Computed values

Compound & Symmetry & Functional & Remark & ΔH$_{f}$ [eV per atom] \\
\hline
Cu$_{5}$NiTi$_{4}$ & P4/mmm & optB88-vdW & doubtful: it includes the strain energy of another functional's geometry & -0.04 \\
Mo$_{2}$O$_{6}$RbY & P4/mmm & DFT-r2SCAN & doubtful: it includes the strain energy of another functional's geometry & -2.36 \\